the gas-phase reaction Al(C2H5)3 → Al(C2H5)2(CH2) + CH3
functional: RPBE//PBE0-D3(BJ)
remark: not checked against measurements
reaction enthalpy at 298 K: 307.3 kJ/mol

gas-phase conversion of SiH(CH3)3 to CH3Si(CH3)2SiH3 via silylation by SiH4 with release of H2
functional: PBE0-D3(BJ)//ωB97X-D3(BJ)
remark: not checked against measurements
reaction enthalpy at 298 K: 7.2 kJ/mol

gas-phase reaction Hf(NEt2)4 + H2O → Hf(NEt2)3(OH) + HNEt2
functional: r2SCAN-D4//PBE0-D3(BJ)
remark: not checked against measurements
reaction enthalpy at 298 K: -70.8 kJ/mol

homogeneous gas reaction MoCl5 + SiH3 → MoCl4 + SiH3Cl (abstraction route)
functional: PBE0-D3(BJ)//ωB97X-D3(BJ)
remark: the same calculation in ωB97M-V missed its lab check on transition metals' reaction enthalpies
reaction enthalpy at 298 K: -268.0 kJ/mol